## triclinic RbBi$_{2}$Br$_{7}$ (space group P$\bar{1}$, no. 2)
a search for hops corrected in HSE06 (with a learned potential, which alone relaxed some or all structures) results
HSE06 migration energy for vacancy-mediated Br diffusion along the most favorable pathway: 0.288 eV

## cubic Cs$_{2}$PbBr$_{6}$ (space group Fm$\bar{3}$m, no. 225)
a search for hops corrected in HSE06 (with a learned potential, which alone relaxed some or all structures) results
HSE06 migration energy for vacancy-mediated Br diffusion along the most favorable pathway: 0.924 eV